{"formula": "CdPtF6", "sg": "R-3", "xc": "PET-OMat-S (machine-learned potential)", "remark": "without LO-TO splitting", "highest zone-center phonon [cm-1]": 578}